First-principles data

Q: What does HSE06-D3(BJ)//r²SCAN+rVV10 give for a neutral N atom on Si's site in H-terminated Si(001)-(2×1) slab with both in-plane lattice constants changed by −3.0% (periodic cell with a 2.22 nm² cross section) (remark: includes a rearrangement of the surface; its k-points omit Γ, so the gap may be too wide; the dopant has lost some of that site's bonds)?
A: The computed slab gap (with surface states) for N in the second atomic layer is 1.07 eV, the highest occupied state of the slab with N in the second atomic layer, with respect to vacuum is -4.64 eV and the vacuum-aligned LUMO of the slab with nitrogen in the second atomic layer is -3.57 eV.

Q: What does r²SCAN+rVV10 give for the reaction Si-H* + Zr(NMe2)4 → Si-NMe2* + ZrH(NMe2)3 (ligand's swap with surface hydrogen) on H/Si(100)-(2×1) with one H at each end of every dimer (periodic cell with a 1.18 nm² cross section) (remark: its k-points omit Γ, so the gap may be too wide)?
A: The computed initial band gap E<sub>g</sub> of the thin slab with its surface states is 1.69 eV and the computed electronic gap of the thin slab model with its surface states following the reaction and release of any volatile product is 1.60 eV.

Task: estimate the HSE06-D3(BJ)//r²SCAN+rVV10 result for the reaction Mg-O-H* + GaMe3 → Mg-O-GaMe2* + CH4 (next cycle's ligand exchange; following O-H* + MgCp2 → O-Mg(C5H5)* + CpH and then O-Mg(C5H5)* + H2O → O-Mg(OH)* + CpH; the grafted Mg is bonded to two O and one OH of the surface) on α-cristobalite SiO<sub>2</sub>(101) surface with 4.9 single silanol groups/nm² (periodic cell with a 1.63 nm² cross section) (remark: the starting surface has a lower form).
Answer: computed initial band gap E<sub>g</sub> of the thin slab with its surface states 6.67 eV, E<sub>HOMO</sub> − E<sub>vac</sub> of the slab before the reaction step -8.13 eV, slab ε<sub>LUMO</sub> referenced to the vacuum level (before reaction) -1.46 eV, computed HOMO–LUMO gap of the thin slab at the TS (including surface states) 5.17 eV, computed electronic gap of the thin slab model with its surface states following the reaction and release of any volatile product 5.56 eV and energy of the slab's highest occupied state with respect to vacuum after reaction and desorption of any gaseous byproduct -6.97 eV

Task: estimate the HSE06-D3(BJ)//r²SCAN+rVV10 result for a neutral C atom on Si's site in clean Si(001)-2×1, strained by +3.0% in its plane (periodic cell with a 2.51 nm² cross section) (remark: a bare dimer is flat rather than buckled in some state; its electronic state is in doubt; its k-points omit Γ, so the gap may be too wide; on this stretched face a flat dimer may be lower).
Answer: computed gap of the thin slab with its surface states, with C in the sixth atomic layer 0.62 eV, highest occupied level of the slab (with C in the sixth atomic layer, relative to vacuum) -5.34 eV, lowest unoccupied level of the slab (with C in the sixth atomic layer, relative to vacuum) -4.72 eV, computed gap of the thin slab with its surface states (with C in the ninth atomic layer) 0.62 eV, highest occupied level of the slab (with C in the ninth atomic layer, relative to vacuum) -5.34 eV and lowest unoccupied level of the slab (with C in the ninth atomic layer, relative to vacuum) -4.72 eV

Task: estimate the HSE06-D3(BJ)//r²SCAN+rVV10 result for the etch step (*N)2(*NH)Si(OH) + H2O(g) → (*N)2Si(OH)2···*NH2 (H2O adding across the Si-N back bond (to *NH)) on amorphous Si<sub>3</sub>N<sub>4</sub> with NH<sub>2</sub> and NH surface densities of 4.3 and 4.3 nm⁻² (at the reacting Si, whose initial neighbours O, N, N and N sit at 1.64, 1.71, 1.79 and 1.86 Å, lateral cell area 1.16 nm²) (remark: one patch of a glass that a learned potential made; one site of one small amorphous model; the surface is metastable, as it has a lower form).
Answer: computed energy gap E<sub>g</sub> of the thin slab with its surface states prior to the reaction 4.48 eV, E<sub>HOMO</sub> − E<sub>vac</sub> of the slab before reaction -5.36 eV and position of the slab's lowest empty level prior to reaction, with the vacuum level set to zero -0.88 eV

Task: estimate the r²SCAN+rVV10 result for the reaction O-H* + ZrCp(NMe2)3 → O-Zr(C5H5)(NMe2)2* + HNMe2 (first ligand exchange) on a-InGaZnO<sub>4</sub> slab with a surface OH concentration of 6.9 per nm² (periodic cell with a 1.16 nm² cross section) (remark: one patch of a glass that a learned potential made).
Answer: computed initial band gap E<sub>g</sub> of the thin slab with its surface states 1.87 eV and computed HOMO–LUMO gap of the thin slab at the TS (including surface states) 1.58 eV

Q: What does HSE06-D3(BJ)//r²SCAN+rVV10 give for the reaction O-H* + WF6 → O-WF5* + HF (first ligand exchange) on hydroxylated m-ZrO<sub>2</sub>(001) (7.5 bridging OH nm⁻²) (periodic cell with a 1.07 nm² cross section)?
A: The computed initial band gap E<sub>g</sub> of the thin slab with its surface states is 5.52 eV, the E<sub>HOMO</sub> − E<sub>vac</sub> of the slab before the reaction step is -7.86 eV, the slab ε<sub>LUMO</sub> referenced to the vacuum level (before reaction) is -2.35 eV, the computed HOMO–LUMO gap of the thin slab at the TS (including surface states) is 4.10 eV, the computed electronic gap of the thin slab model with its surface states following the reaction and release of any volatile product is 4.57 eV and the energy of the slab's highest occupied state with respect to vacuum after reaction and desorption of any gaseous byproduct is -8.81 eV.

Task: estimate the HSE06-D3(BJ)//r²SCAN+rVV10 result for the etch step *PH2 + *PH → *P + PH3(g) (PH3 forming from PH2 and a neighbouring PH; once the site has reacted with 3 HCl) on uncovered GaP (110) crystal face (periodic slab with a lateral area of 1.25 nm²) (remark: its k-points omit Γ, so the gap may be too wide).
Answer: computed HOMO–LUMO gap of the thin slab at the transition state, including surface states 2.25 eV

Q: What does r²SCAN+rVV10 give for the reaction O-TaCl4* + H2O → O-TaCl3(OH)* + HCl (co-reactant's ligand exchange; following O-H* + TaCl5 → O-TaCl4* + HCl; the grafted Ta is bonded to two O of the surface) on hydroxylated m-HfO<sub>2</sub>(001) (7.6 bridging OH nm⁻²) (periodic cell with a 1.06 nm² cross section)?
A: The computed initial band gap E<sub>g</sub> of the thin slab with its surface states is 3.57 eV.

Task: estimate the HSE06-D3(BJ)//r²SCAN+rVV10 result for the etch step CHF3(g) → CF2 (near the surface, with no covalent bond to it) + F (on 1 C) + H (on 1 C) (CHF3 breaking its C-F bond) on bare 2×1-reconstructed diamond(100) with symmetric dimers (periodic slab with a lateral area of 1.01 nm²) (remark: its k-points omit Γ, so the gap may be too wide; r2SCAN+rVV10's magnetism here may be an artefact).
Answer: computed energy gap E<sub>g</sub> of the thin slab with its surface states prior to the reaction 2.64 eV, E<sub>HOMO</sub> − E<sub>vac</sub> of the slab before reaction -6.36 eV, position of the slab's lowest empty level prior to reaction, with the vacuum level set to zero -3.73 eV and computed post-reaction thin-slab bandgap (products adsorbed, surface states included) 2.69 eV

Task: estimate the HSE06-D3(BJ)//r²SCAN+rVV10 result for the etch step *AsH + HF(g) → F (on 1 In) + *AsH-H (HF splitting its H-F bond; once the site has reacted with 1 HF) on uncovered In<sub>0.5</sub>Ga<sub>0.5</sub>As (110) crystal face (periodic slab with a lateral area of 1.46 nm²) (remark: its k-points omit Γ, so the gap may be too wide; the alloy is an ordered stand-in).
Answer: computed energy gap E<sub>g</sub> of the thin slab with its surface states prior to the reaction 2.02 eV, E<sub>HOMO</sub> − E<sub>vac</sub> of the slab before reaction -5.78 eV, position of the slab's lowest empty level prior to reaction, with the vacuum level set to zero -3.77 eV and computed post-reaction thin-slab bandgap (products adsorbed, surface states included) 2.01 eV

Q: What does HSE06-D3(BJ)//r²SCAN+rVV10 give for the etch step (*Ge)2(*GeH)Ge(OH) + HF(g) → (*Ge)2GeF(OH) + *GeH2 (HF breaking the Ge-Ge dimer bond) on (2×1)-reconstructed Ge(100) surface with each dimer atom capped by a single H (periodic slab with a lateral area of 1.28 nm²) (remark: its k-points omit Γ, so the gap may be too wide)?
A: The computed energy gap E<sub>g</sub> of the thin slab with its surface states prior to the reaction is 1.75 eV, the E<sub>HOMO</sub> − E<sub>vac</sub> of the slab before reaction is -5.12 eV, the position of the slab's lowest empty level prior to reaction, with the vacuum level set to zero is -3.37 eV, the computed HOMO–LUMO gap of the thin slab at the transition state, including surface states is 1.63 eV and the computed post-reaction thin-slab bandgap (products adsorbed, surface states included) is 1.83 eV.

Q: What does HSE06-D3(BJ)//r²SCAN+rVV10 give for the etch step (*AsH)(*Br)2GaBr → the surface without it + GaBr3(g) (GaBr3 leaving; once the site has reacted with 3 HBr) on bare GaAs(110) (1.35 nm² cell) (remark: its k-points omit Γ, so the gap may be too wide)?
A: The computed energy gap E<sub>g</sub> of the thin slab with its surface states prior to the reaction is 2.07 eV, the E<sub>HOMO</sub> − E<sub>vac</sub> of the slab before reaction is -6.11 eV, the position of the slab's lowest empty level prior to reaction, with the vacuum level set to zero is -4.04 eV, the computed gap between the highest occupied and lowest unoccupied levels of the thin slab, surface states included, after the step and loss of any gaseous product is 2.06 eV, the E<sub>HOMO</sub> − E<sub>vac</sub> of the slab (after the step, any gaseous product desorbed) is -5.64 eV and the bottom of the slab's unoccupied states relative to vacuum at the end of the step, with any evolved gas removed is -3.58 eV.

Q: What does HSE06-D3(BJ)//r²SCAN+rVV10 give for the reaction AlMe2(OiPr) → AlMe(OiPr)* + Me* (dissociative adsorption) on TiO<sub>2</sub>(101) (anatase), bare (periodic cell with a 1.16 nm² cross section)?
A: The computed initial band gap E<sub>g</sub> of the thin slab with its surface states is 4.04 eV, the E<sub>HOMO</sub> − E<sub>vac</sub> of the slab before the reaction step is -8.58 eV, the slab ε<sub>LUMO</sub> referenced to the vacuum level (before reaction) is -4.54 eV, the computed HOMO–LUMO gap of the thin slab at the TS (including surface states) is 2.99 eV and the computed electronic gap of the thin slab model with its surface states after reaction and before any product desorbs is 2.81 eV.

Task: estimate the HSE06-D3(BJ)//r²SCAN+rVV10 result for the reaction CBr4(g) → CBr3* + Br* (dissociative adsorption; CBr3 goes to the Al atom and Br to the N atom) at two bonded surface atoms (bare Al and bare N) on adsorbate-free AlN(10-10) (periodic cell with a 1.23 nm² cross section) (remark: a much lower form of the product may exist; its k-points omit Γ, so the gap may be too wide).
Answer: computed electronic gap of the thin slab model with its surface states following the reaction and release of any volatile product 2.86 eV, energy of the slab's highest occupied state with respect to vacuum after reaction and desorption of any gaseous byproduct -6.02 eV and lowest unoccupied orbital energy of the slab on the vacuum scale after the step, once any gaseous product has left -3.17 eV

Task: estimate the r²SCAN+rVV10 result for the etch step (*Ge)(*Si)GeF2 + HF(g) → (*Ge)GeF3 + *SiH (HF breaking the Ge-Si back bond; once the site has reacted with 1 F2) on F-terminated Si<sub>0.5</sub>Ge<sub>0.5</sub>(100)-(2×1) with one F per dimer atom (the Ge atom with initial neighbours F 1.72 Å, F 1.78 Å, Si 2.40 Å, Ge 2.43 Å, cleaving its 2.40 Å bond, 1.22 nm² slab cell) (remark: its k-points omit Γ, so the gap may be too wide; one random arrangement of the alloy).
Answer: computed energy gap E<sub>g</sub> of the thin slab with its surface states prior to the reaction 1.49 eV, computed HOMO–LUMO gap of the thin slab at the transition state, including surface states 1.27 eV and computed post-reaction thin-slab bandgap (products adsorbed, surface states included) 1.62 eV

Task: estimate the HSE06-D3(BJ)//r²SCAN+rVV10 result for the reaction O-H* + SiH3Cl → O-SiH3* + HCl (first ligand exchange) on hydroxylated α-Al<sub>2</sub>O<sub>3</sub>(0001) (15.3 bridging OH nm⁻²) (periodic cell with a 1.37 nm² cross section).
Answer: computed initial band gap E<sub>g</sub> of the thin slab with its surface states 5.65 eV, E<sub>HOMO</sub> − E<sub>vac</sub> of the slab before the reaction step -6.32 eV, slab ε<sub>LUMO</sub> referenced to the vacuum level (before reaction) -0.67 eV, computed electronic gap of the thin slab model with its surface states following the reaction and release of any volatile product 5.78 eV, energy of the slab's highest occupied state with respect to vacuum after reaction and desorption of any gaseous byproduct -6.55 eV and lowest unoccupied orbital energy of the slab on the vacuum scale after the step, once any gaseous product has left -0.77 eV

Q: What does HSE06-D3(BJ)//r²SCAN+rVV10 give for the etch step *ZnF + HCl(g) → *ZnF-Cl + H (on 1 F), where Cl is shared with Zn (HCl splitting its H-Cl bond) on wurtzite ZnO(0001) fluorinated with 5.6 bridging F nm⁻² (initial Zn coordination: O at 1.93, O at 1.93, O at 1.94, F at 2.07 Å, lateral cell area 1.08 nm²) (remark: the polar slab has an unscreened field)?
A: The computed energy gap E<sub>g</sub> of the thin slab with its surface states prior to the reaction is 2.91 eV, the E<sub>HOMO</sub> − E<sub>vac</sub> of the slab before reaction is -7.64 eV, the position of the slab's lowest empty level prior to reaction, with the vacuum level set to zero is -4.73 eV and the computed post-reaction thin-slab bandgap (products adsorbed, surface states included) is 2.94 eV.

Q: What does HSE06-D3(BJ)//r²SCAN+rVV10 give for the etch step *Ga + *OH + HF(g) + NH3(g) → *Ga-F + H2O(g) + NH3(g) (HF turning OH into H2O, with NH3 as the proton's relay) on β-Ga<sub>2</sub>O<sub>3</sub>(010) covered by 5.8 terminal OH and 5.8 bridging OH groups per nm² (periodic slab with a lateral area of 1.37 nm²)?
A: The computed energy gap E<sub>g</sub> of the thin slab with its surface states prior to the reaction is 4.62 eV, the E<sub>HOMO</sub> − E<sub>vac</sub> of the slab before reaction is -7.80 eV, the position of the slab's lowest empty level prior to reaction, with the vacuum level set to zero is -3.18 eV, the computed gap between the highest occupied and lowest unoccupied levels of the thin slab, surface states included, after the step and loss of any gaseous product is 4.56 eV, the E<sub>HOMO</sub> − E<sub>vac</sub> of the slab (after the step, any gaseous product desorbed) is -8.12 eV and the bottom of the slab's unoccupied states relative to vacuum at the end of the step, with any evolved gas removed is -3.56 eV.